Simulation summary

r²SCAN+U gives triclinic Ta2V4O9 [P-1, triclinic] (remark: without scattering by spins) a lattice thermal conductivity along a at 300 K by the Boltzmann equation in r2SCAN+U of 11.21 W/(m K), a lattice thermal conductivity along b at 300 K by the Boltzmann equation in r2SCAN+U of 12.23 W/(m K), a lattice thermal conductivity along c at 300 K by the Boltzmann equation in r2SCAN+U of 11.39 W/(m K), a lattice thermal conductivity in its best direction at 300 K by the Boltzmann equation in r2SCAN+U of 13.93 W/(m K) and a mean lattice thermal conductivity with one isotope of each element at 300 K by the Boltzmann equation in r2SCAN+U of 11.83 W/(m K).
r²SCAN+U predicts that triclinic Hf2MoO6 [P-1, triclinic] (remark: without scattering by spins) has a lattice thermal conductivity along a at 300 K by the Boltzmann equation in r2SCAN+U of 25.14 W/(m K), a lattice thermal conductivity along b at 300 K by the Boltzmann equation in r2SCAN+U of 15.60 W/(m K), a lattice thermal conductivity along c at 300 K by the Boltzmann equation in r2SCAN+U of 18.23 W/(m K), a lattice thermal conductivity in its best direction at 300 K by the Boltzmann equation in r2SCAN+U of 25.15 W/(m K) and a mean lattice thermal conductivity with one isotope of each element at 300 K by the Boltzmann equation in r2SCAN+U of 19.62 W/(m K).
r²SCAN+U gives rhombohedral CuBe4CoO6 [R-3m, rhombohedral] a lattice thermal conductivity along a at 300 K by the Boltzmann equation in r2SCAN+U of 167.54 W/(m K), a lattice thermal conductivity along b at 300 K by the Boltzmann equation in r2SCAN+U of 167.54 W/(m K), a lattice thermal conductivity along c at 300 K by the Boltzmann equation in r2SCAN+U of 37.36 W/(m K), a lattice thermal conductivity in its best direction at 300 K by the Boltzmann equation in r2SCAN+U of 167.54 W/(m K), a free path beyond which half of the heat is carried at 300 K by the Boltzmann equation in r2SCAN+U of 77.9 nm and a mean lattice thermal conductivity with one isotope of each element at 300 K by the Boltzmann equation in r2SCAN+U of 128.40 W/(m K).
r²SCAN+U gives orthorhombic DyCoO3 (dysprosium cobaltate) [Pnma, orthorhombic] a lattice thermal conductivity along a at 300 K by the Boltzmann equation in r2SCAN+U of 10.40 W/(m K), a lattice thermal conductivity along b at 300 K by the Boltzmann equation in r2SCAN+U of 10.39 W/(m K), a lattice thermal conductivity along c at 300 K by the Boltzmann equation in r2SCAN+U of 10.25 W/(m K), a lattice thermal conductivity in its best direction at 300 K by the Boltzmann equation in r2SCAN+U of 10.40 W/(m K), a free path beyond which half of the heat is carried at 300 K by the Boltzmann equation in r2SCAN+U of 78.7 nm and a mean lattice thermal conductivity with one isotope of each element at 300 K by the Boltzmann equation in r2SCAN+U of 10.41 W/(m K).
r²SCAN+U gives Cu2NiO3 [Pmmn] (remark: without scattering by spins) a lattice thermal conductivity along a at 300 K by the Boltzmann equation in r2SCAN+U of 25.43 W/(m K), a lattice thermal conductivity along b at 300 K by the Boltzmann equation in r2SCAN+U of 20.07 W/(m K), a lattice thermal conductivity along c at 300 K by the Boltzmann equation in r2SCAN+U of 15.59 W/(m K), a lattice thermal conductivity in its best direction at 300 K by the Boltzmann equation in r2SCAN+U of 25.43 W/(m K) and a mean lattice thermal conductivity with one isotope of each element at 300 K by the Boltzmann equation in r2SCAN+U of 20.74 W/(m K).
r²SCAN+U gives rhombohedral InCr(BO3)2 [R-3, rhombohedral] (remark: without scattering by spins) a lattice thermal conductivity along a at 300 K by the Boltzmann equation in r2SCAN+U of 22.36 W/(m K), a lattice thermal conductivity along b at 300 K by the Boltzmann equation in r2SCAN+U of 22.36 W/(m K), a lattice thermal conductivity along c at 300 K by the Boltzmann equation in r2SCAN+U of 18.71 W/(m K), a lattice thermal conductivity in its best direction at 300 K by the Boltzmann equation in r2SCAN+U of 22.36 W/(m K) and a mean lattice thermal conductivity with one isotope of each element at 300 K by the Boltzmann equation in r2SCAN+U of 21.34 W/(m K).
r²SCAN+U predicts that rhombohedral Mo2O3 (dimolybdenum trioxide) [R-3c, rhombohedral] (remark: without scattering by spins) has a lattice thermal conductivity along a at 300 K by the Boltzmann equation in r2SCAN+U of 23.68 W/(m K), a lattice thermal conductivity along b at 300 K by the Boltzmann equation in r2SCAN+U of 23.68 W/(m K), a lattice thermal conductivity along c at 300 K by the Boltzmann equation in r2SCAN+U of 39.30 W/(m K), a lattice thermal conductivity in its best direction at 300 K by the Boltzmann equation in r2SCAN+U of 39.30 W/(m K) and a mean lattice thermal conductivity with one isotope of each element at 300 K by the Boltzmann equation in r2SCAN+U of 30.20 W/(m K).
r²SCAN+U gives MgNiO2 [P4/nmm] (remark: without scattering by spins) a lattice thermal conductivity along a at 300 K by the Boltzmann equation in r2SCAN+U of 35.33 W/(m K), a lattice thermal conductivity along b at 300 K by the Boltzmann equation in r2SCAN+U of 35.33 W/(m K), a lattice thermal conductivity along c at 300 K by the Boltzmann equation in r2SCAN+U of 22.82 W/(m K), a lattice thermal conductivity in its best direction at 300 K by the Boltzmann equation in r2SCAN+U of 35.33 W/(m K) and a mean lattice thermal conductivity with one isotope of each element at 300 K by the Boltzmann equation in r2SCAN+U of 32.58 W/(m K).